Calculated properties

compound; space group; system; theory; remark; result
Lu3In3Se2S4; #1; -; PET-OMAD-S (machine-learned potential); without LO-TO splitting; maximum zone-center phonon frequency (no LO-TO splitting) 263 cm-1
Ga5AlN3As3; #156; +1.2% (0001) biaxial strain; PET-MAD-S 1.6 (machine-learned potential); -; atomic volume 16.8 A^3/atom
MoIr2; #191; -; DFT-LDA; doubtful: it includes the strain energy of another functional's geometry; formation energy from the elements -0.05 eV/atom
ScCsSe2O8; #164; using the ScTlSe2O8 cell parameters; DFT (PBEsol); -; "onset energy of strong light absorption (abs. coeff. 10/μm) 4.661 eV; 589 nm reflectivity 9.285 %; RI at 589 nm 1.877; k at 589 nm 0.000; RI at 193 nm 1.836; k at 193 nm 0.681"